Calculated properties

[PBEsol] tetragonal Cr2PdCu (P4/mmm): magnetic moment = 0.00 Bohr magnetons per atom